Crystal & Case & Theory & Remark & Surface stress along the cell's 5.90 Å edge (positive if tensile) [N/m] & Surface stress perpendicular to the cell's 5.90 Å edge (positive if tensile) [N/m] & Magnitude of the shear surface stress along the cell's 5.90 Å edge [N/m] \\
\hline
free-standing (110)-cut membrane of rutile-structured TiO$_2$ (P42/mnm) comprising 4 cationic layers & cell: 2×1, cell area: 38 Å², H$_2$O uptake: 5 per face per cell & r2SCAN+rVV10 & not checked against measurements & -0.05 & -0.23 & 0.01 \\